Q: What does r2SCAN meta-GGA give for Cu6OF11 (P1)?
A: The spin splitting between the valence band edges is 0.03 eV and the conduction band edge splitting ΔEc between spin channels is 0.74 eV.

Task: estimate the r2SCAN+rVV10 result for VCeBa3S6 (R-3c).
Answer: spin splitting between the valence band edges 1.19 eV and conduction band edge splitting ΔEc between spin channels 0.48 eV

Q: What does r2SCAN+U give for NpTlCs2Cl6 (Pmmn)?
A: The spin splitting between the valence band edges is 1.61 eV and the conduction band edge splitting ΔEc between spin channels is 0.40 eV.

Task: estimate the r2SCAN+U result for PaCr2Li2O7 (Cm).
Answer: spin splitting between the valence band edges 1.69 eV and conduction band edge splitting ΔEc between spin channels 1.81 eV

Q: What does r2SCAN+U give for KPuP2O8 (C2/m)?
A: The spin splitting between the valence band edges is 0.17 eV and the conduction band edge splitting ΔEc between spin channels is 0.54 eV.

Task: estimate the r2SCAN+rVV10 result for Sr2UNpS6 (P21/c).
Answer: spin splitting between the valence band edges 1.47 eV and conduction band edge splitting ΔEc between spin channels 1.01 eV

Task: estimate the r2SCAN+rVV10 result for C6H18Cl4P2Re (P21/c).
Answer: spin splitting between the valence band edges 0.76 eV and conduction band edge splitting ΔEc between spin channels 1.99 eV

Task: estimate the r2SCAN+U result for V3MnLi4O8 (C2/m).
Answer: spin splitting between the valence band edges 0.22 eV and conduction band edge splitting ΔEc between spin channels 0.16 eV

Task: estimate the r2SCAN+U+rVV10 result for K3Na3VCl8 (R-3m).
Answer: spin splitting between the valence band edges 2.42 eV and conduction band edge splitting ΔEc between spin channels 0.26 eV

Q: What does r2SCAN+rVV10 give for NbMnCs2Se4 (Fddd)?
A: The spin splitting between the valence band edges is 1.08 eV and the conduction band edge splitting ΔEc between spin channels is 0.53 eV.

Task: estimate the r2SCAN meta-GGA result for UMn2Na3S6 (C2/m).
Answer: spin splitting between the valence band edges 0.00 eV and conduction band edge splitting ΔEc between spin channels 0.34 eV

Q: What does r2SCAN+U give for Li4Cr2H3P4O16 (P1)?
A: The spin splitting between the valence band edges is 3.34 eV and the conduction band edge splitting ΔEc between spin channels is 0.91 eV.